Q: What does r2SCAN + transition-state theory give for interstitial H in amorphous InGaZnO4 of low density (4.75 g/cm³) (168-atom sample no. 2) (remark: a learned potential made the glass; not checked against measurements)?
A: The H/D diffusivity ratio, D_H/D_D, at 100 °C is 5.5, the H/D diffusivity ratio, D_H/D_D, at 200 °C is 3.4, the H/D diffusivity ratio, D_H/D_D, at 300 °C is 2.6 and the H/D diffusivity ratio, D_H/D_D, at 400 °C is 2.2.

Q: What does DFT-r2SCAN give for an O atom (bonded to 1 Ga and 3 Zn; 3.83 Å from the defect) at interstitial H (charge +1; as a hydroxyl; nearest metals Ga at 2.3 Å, Ga at 2.3 Å, Zn at 2.7 Å, In at 2.8 Å and Zn at 3.0 Å) in a-InGaZnO (In:Ga:Zn = 2:1:2) (remark: not checked against measurements; a learned potential made the glass; without the cell's charged background, about 0.2 eV higher per unit of positive charge; with the core hole its sign may differ)?
A: The O 1s BE shift (initial state only) vs. mean O BE of the defect-free film is -0.06 eV and the defect-induced initial-state shift in the O 1s binding energy of the same atom is 0.10 eV.

Q: What does r2SCAN+rVV10 give for an isolated slab with 5 metal-atom layers built from bulk P21/c Hf0.5Zr0.5O2 in the (111) orientation (Hf and Zr in alternate planes, with 2 × (O replaced by 2 F) on each face per 49 Å² cell) (remark: not checked against measurements)?
A: The average cation Bader charge in cation layer 1 (counted from the surface with the higher vacuum level) is 2.69 e, the average cation Bader charge in cation layer 2 (counted from the surface with the higher vacuum level) is 2.66 e, the average cation Bader charge in cation layer 3 (counted from the surface with the higher vacuum level) is 2.66 e, the average cation Bader charge in cation layer 4 (counted from the surface with the higher vacuum level) is 2.66 e and the average cation Bader charge in cation layer 5 (counted from the surface with the higher vacuum level) is 2.69 e.

Task: estimate the r2SCAN+rVV10 result for the reaction O-H* + HfCl4 → O-HfCl3* + HCl (first ligand exchange) on SiO2(101) surface (α-cristobalite) bearing 4.9 OH/nm² as single silanols (1.63 nm² cell) (remark: not checked against measurements).
Answer: adsorption energy before reaction, E(adsorbed) − E(separated) -1.19 eV and energy of the separated products relative to the separated reactants -0.65 eV

Task: estimate the ωB97M-V//ωB97X-D3(BJ) result for the gas-phase dissociative ionization e⁻ + SeCl(OMe) → Se(OMe)⁺ + Cl + 2 e⁻ (remark: not checked against measurements).
Answer: thermodynamic threshold (T = 0 K) 11.37 eV

Task: estimate the r2SCAN ΔSCF on r2SCAN+rVV10 geometries result for an N atom (in C11H24N3Zr; bonded to 2 C and Zr; accepting an H bond from O; one of 2 alike) of reacted ZrCp(NMe2)3 (turned into C11H24N3Zr (with H from the slab, on O)) on silicon (100) surface (2×1) whose dimers each carry one hydrogen atom and one OH group, with all the groups on the same side of the row (coverage 0.85 per nm²) (remark: not checked against measurements; other products may be lower).
Answer: ΔE_B(N 1s) vs. gas-phase CpZr[N(CH3)2]3 (N bonded to 2 C and Zr) -0.77 eV, initial-state part of the N 1s shift (relative to N bonded to 2 C and Zr in gaseous ZrCp(NMe2)3) 0.42 eV and final-state (screening) part of the N 1s shift (relative to N bonded to 2 C and Zr in gaseous ZrCp(NMe2)3) -1.19 eV

Task: estimate the DFT-r2SCAN result for aluminum replacing zinc adjacent to nitrogen replacing oxygen (Al_Zn–N_O) in ZnO (zinc monoxide) (charge 0, Cs symmetry).
Answer: bond length r(Al–N) in the defect centre 1.810 Å and total spin magnetic moment 0 Bohr magnetons

Task: estimate the PBEsol + a wind-force scattering model result for the vacancy-mediated jump of one Ru solute atom into an adjacent vacant Mo site in Mo (molybdenum) (Im-3m) (2.73 Å jump with fractional vector 0.5, 0.5, 0.5) (remark: the same calculation in r2SCAN missed its lab check; its sign is often wrong in transition metals).
Answer: wind effective valence times resistivity, K, with the current parallel to the atomic jump (negative sign for a wind force along the electron flow) -140 μΩ·cm

Q: What does r2SCAN+rVV10 give for a neutral Sn atom on C's site in H-covered diamond(111) (0.88 nm² cell) (remark: includes a rearrangement of the surface)?
A: The mean length of the Sn atom's bonds to the host (in the top atomic layer) is 2.31 Å.

Task: estimate the r2SCAN-D4//ωB97X-D3(BJ) result for gaseous SnH(NH2) (name: amidohydridotin) (remark: not checked against measurements).
Answer: IP_vert 8.65 eV, adiabatic ionization potential 8.40 eV, vertical first electron affinity 0.40 eV, adiabatic electron affinity 0.63 eV and vertical detachment energy (VDE) of the anion 0.79 eV

Task: estimate the DFT-PBEsol result for CaNiGeH (P4/nmm) (r2SCAN structure).
Answer: ⟨v_F⟩ 5.67 ×10⁵ m/s

Q: What does DFT-r2SCAN give for the recoil ejection of Cl from the surface of chlorinated monoclinic HfO2(-111), with 2.3 terminal Cl and 6.9 bridging Cl per nm² (kick 25° from the outward normal at a random open azimuth to the Cl atom, which has 1 Cl-Hf bond to the surface and is outermost, 1.31 nm² cell at 0 K) (remark: on a coarse k-mesh that may miss the band edges)?
A: The theoretical E_g (slab, before recoil) is 3.66 eV.

Task: estimate the RPBE on rescaled r2SCAN geometries result for a free-standing (110) nanofilm (thickness 0.68 nm) of MoSi2 (moly disilicide) (I4/mmm) (3 atomic layers, with 5.6 Cl atoms/nm² adsorbed in an ordered layer on the top face) (remark: not checked against measurements).
Answer: adsorption energy per Cl atom relative to ½ Cl2 (negative = bound, no ZPE) -1.67 eV

Task: estimate the r2SCAN+rVV10 result for a surface Ru atom (bonded to 6 Al and 4 Ru, and to Mg of the adsorbate; level with the adsorbate-free surface's top heavy atom; one of 2 alike) beside reacted MgCp2 (split into C5H5Mg (on Al and Ru) and C5H5 (on Ru)) on clean RuAl(110) slab (coverage 1.00 per nm²) (remark: other products may be lower).
Answer: min. Ru-Al bond distance 2.54 Å, longest Ru–Al bond length 2.61 Å, shortest Ru–Ru bond length 2.95 Å, Ru-Ru bond length (max) 3.01 Å and substrate–adsorbate bond distance d(Ru–Mg) 2.94 Å

Task: estimate the harmonic transition-state theory on optB88-vdW//rev-vdW-DF2 result for the H-transfer step from adsorbed NHNH to the W(110) surface, NHNH* → NHN* + H* (remark: the same calculation in rev-vdW-DF2 missed its lab check on barriers).
Answer: base-10 logarithm of the forward reaction rate constant in s⁻¹ at 200 °C 1.9, base-10 logarithm of the forward reaction rate constant in s⁻¹ at 300 °C 3.9, base-10 logarithm of the forward reaction rate constant in s⁻¹ at 400 °C 5.4, log10 of the backward rate constant in site⁻¹ s⁻¹ at 300 °C and unit coverages -1.2 and log10 of the reactive sticking probability at 300 °C 0.0

Q: What does r2SCAN+rVV10 give for wurtzite GaN co-doped with Li (8.33% of cation sites) and Ta (8.33% of cation sites) (stress-free, one quasi-random Ga40Li4Ta4N48 cell, single domain)?
A: The e33 (clamped-ion) is -0.79 C/m2, the piezoelectric tensor component e33, internal-displacement contribution is 1.66 C/m2 and the clamped-ion C33 is 422 GPa.